According to HSE06 ΔSCF on r²SCAN+rVV10 geometries, a surface Ti atom (bonded to 4 O, and to O of the adsorbate; 1.4 Å below the adsorbate-free surface's top heavy atom) beside adsorbed atomic O on TiO$_{2}$(001) (anatase, hydroxylated, terminal OH at 4.7 nm⁻²) (coverage 0.78 per nm²) (remark: the real surface's full reconstruction is left out; its calibration, in a metal, may not carry over; a bond of the surface opens; less sure for a transition metal in a compound) has a core-level Ti 2p3/2 binding energy (from the vacuum level of the adsorbate-free surface, calibrated to one measured line) of 463.32 eV.
At the PBEsol ΔSCF on r²SCAN+rVV10 geometries level, a Ti atom (in I3Ti; bonded to 3 I, and to Cl of the surface) of reacted TiI4 (split into ClI3Ti (with Cl from the slab, with no bond to the surface) and I (on Si)) on Si(100)-(2×1), with one Cl on each dimer atom (coverage 0.85 per nm²) (remark: its lab check passed, but had no case like this; its calibration, in a metal, may not carry over; other products may be lower; less sure, as electrons probably drifted into a level that the hole pulls down; less sure for a transition metal in a compound) shows a core-level Ti 2p3/2 binding energy (from the vacuum level of the adsorbate-free surface, calibrated to one measured line) of 462.10 eV.
According to RPBE ΔSCF on r²SCAN+rVV10 geometries, a surface Ti atom (bonded to 7 Si, and to N and Ti of the adsorbate; 0.2 Å above the adsorbate-free surface's top heavy atom) beside reacted Ti(NEtMe)4 (split into C9H24N3Ti (on Si and Ti) and C3H8N (on Ti)) on bare C54-TiSi2(001) (coverage 0.64 per nm²) (remark: its lab check passed, but had no case like this; the thin slab distorts; the surface is metastable, as it has a lower form; its calibration, in a metal, may not carry over; other products may be lower) has a core-level Ti 2p3/2 binding energy (from the Fermi level, calibrated to one measured line) of 454.18 eV.
At the r²SCAN ΔSCF level, a Ti atom (bonded to 5 N at 2.03 to 2.12 Å and 1 O at 2.21 Å; bonded to the added O; 4.2 Å into the electrode from the electrode's outer plane) at O on N's site (4.2 Å into the electrode from the electrode's outer plane) in a stack of amorphous HfO2 between TiN(001) electrodes (remark: atoms' shifts narrowly missed their lab check; one small model of the interface; the stack has a lower, rebuilt form) shows a core-level Ti 2p3/2 binding energy (from the Fermi level, calibrated to one measured line) of 455.11 eV and a core-level Ti 2p binding-energy shift (relative to the mean line inside the electrode without the defect) of -0.07 eV.
According to RPBE ΔSCF on r²SCAN+rVV10 geometries, a surface Ti atom (bonded to 5 N, and to N of the adsorbate; 0.1 Å below the adsorbate-free surface's top heavy atom) beside the adsorbed product of the step SiH2(NHtBu)2 → SiH2(NHtBu)* + NHtBu* on bare, unpassivated (100) TiN (coverage 0.86 per nm²) (remark: its lab check passed, but had no case like this; the program warned about the relaxation's electronic state; its calibration, in a metal, may not carry over; the product may have lower forms) has a core-level Ti 2p3/2 binding energy (from the Fermi level, calibrated to one measured line) of 454.74 eV.
At the r²SCAN ΔSCF level, a Ti atom (bonded to 5 N at 2.05 to 2.25 Å and 1 Si at 2.87 Å; 1.9 Å from the defect's centre; in the electrode's outer plane against the amorphous SiO2) at an O vacancy (2.0 Å into the amorphous SiO2 from the electrode's outer plane) in a stack of a-HfO$_{2}$/a-SiO$_{2}$ between TiN(001) electrodes with 1.7 extra O atoms per nm² (remark: atoms' shifts narrowly missed their lab check; one small model of the interface; the stack has a lower, rebuilt form) shows a core-level Ti 2p3/2 binding energy (from the Fermi level, calibrated to one measured line) of 455.56 eV and a core-level Ti 2p binding-energy shift (relative to the mean line inside the electrode without the defect) of 0.44 eV.
At the RPBE ΔSCF on r²SCAN+rVV10 geometries level, a surface Ti atom (bonded to H and 9 Ti, and to S of the adsorbate; 0.1 Å below the adsorbate-free surface's top heavy atom) beside reacted EtSH (split into C2H5S (on Ti) and H (on Ti)) on uncovered (0001) face of titanium (coverage 0.84 per nm²) (remark: its lab check passed, but had no case like this; other products may be lower) shows a core-level Ti 2p3/2 binding energy (from the Fermi level, calibrated to one measured line) of 453.59 eV and a core-level Ti 2p3/2 binding-energy shift (relative to the substrate's own line) of -0.14 eV.